DFT results

Formula	System	Method	Remark	Transition level above valence band of amorphous InGaZn4O7 (+1/0) [eV]
In substituting for Hf near the a-HfO2/a-InGaZn4O7 interface	6.0 Å into the amorphous HfO2 from interface 2, at a site bonded to 6 O	r²SCAN	one site in one model; a metastable level in HSE06; involves a charge at which the stack's own anions bond to each other; the same calculation in HSE06 missed its lab check	0.95
near-interfacial C_i defect in an a-Al2O3/a-InGaZn4O7 stack	1.8 Å into the amorphous InGaZn4O7 from interface 1, bonded to 3 O at charge +4, bonded to 1 O + 2 Zn at charge 0	TASK	one site in one model; a metastable level in HSE06; the glass itself may hold the carrier; the same calculation in HSE06 missed its lab check	2.24